Crystal, Symmetry, System, Method, E_form [eV per atom]
Ba₂SiGeTe₆, P1̄, "P1̄ ordered phase, 100% dissimilar pairs", r²SCAN, -0.86
PdPtAuZn, I4/mmm, -, AM05, -0.32